When a free-standing (100) film of 6 cation layers cut from antipolar orthorhombic (Pbca) Hf0.5Zr0.5O2 (indexed on a 10.0 × 5.2 × 5.1 Å cell, Hf and Zr in alternate planes, with 1 × (O replaced by 2 Cl) on each face per 27 Å² cell) is calculated with r²SCAN on r²SCAN+rVV10 geometries (remark: not checked against measurements), the specific surface energy (mean of both faces, relative to the crystal and free HCl and H2O at 0 K) is 1.12 J/m2, the total energy referenced to the monoclinic (P21/c) bulk crystal and isolated HCl and H2O at T = 0 K is 350.8 meV per cation, the parent-crystal ΔE vs. bulk monoclinic (P21/c) is 40.9 meV per cation and the vacuum-level difference ΔE_vac between the two sides (absolute value) is 0.00 eV.

When the (3-1-20) surface of Co (P63/mmc) (unreconstructed stepped surface, (10-10) terraces with closely spaced top two planes, PBEsol minimum-energy edge termination with 7-fold coordinated Co as its least coordinated atom) is calculated with LDA on rescaled PBEsol geometries (remark: not checked against measurements), the specific surface energy is 3.24 J/m2. In the lab, Co (phase not stated) shows a mean surface energy of 1.95 J/m² (at melting point).

We ran r²SCAN on r²SCAN+rVV10 geometries on a vacuum-separated HfO2 (010) slab containing 6 cation planes and constructed from the non-centrosymmetric orthorhombic structure (space group Pca2_1) (polar axis ∥ c, biaxial strain ε = -3%, uncapped) (remark: not checked against measurements; it may have no barrier to the lower form; only metastable) and found that its specific surface energy (mean of both faces, relative to the equally strained crystal) is 2.06 J/m2, its energy relative to the unstrained bulk monoclinic (P21/c) phase is 691.7 meV per cation and its vacuum-level difference ΔE_vac between the two sides (absolute value) is 0.00 eV.

We ran HSE06 on r²SCAN+rVV10 geometries on a vacuum-separated ZrO2 (011) slab containing 6 cation planes and constructed from the non-centrosymmetric orthorhombic structure (space group Pca2_1) (polar c axis, 38 Å² surface cell with 3 H2O adsorbed per face and 1 H⁺ moved from the P+ face to the P− face) (remark: not checked against measurements) and found that its specific surface energy (mean of both faces, relative to the crystal and free H2O at 0 K) is -0.07 J/m2 and its excess energy over the bulk monoclinic (P21/c) polymorph and free H2O molecules at 0 K is 33.4 meV per cation.